Q: What does ωB97M-V without VV10//ωB97X-D3(BJ) give for gaseous As(OMe)3 (name: trimethoxyarsine)?
A: The total dipole moment is 1.41 D.

Task: estimate the detailed balance with unit sticking on r2SCAN+rVV10//rev-vdW-DF2 result for SiCl4 on Co(0001) (remark: the same calculation in rev-vdW-DF2 missed its lab check on binding energies).
Answer: log10 of the desorption rate constant in s⁻¹ at 200 °C 10.5, log10 of the desorption rate constant in s⁻¹ at 300 °C 11.3 and log10 of the desorption rate constant in s⁻¹ at 400 °C 11.8